r²SCAN+rVV10 predicts that a (116) slab of Al2 Li1 Sb1 Te2 (space group I-4m2) has an E_surf of 0.56 J/m^2.

PBEsol gives a (110) slab of Au1 Hf1 (space group P4/nmm) an E_surf of 1.69 J/m^2.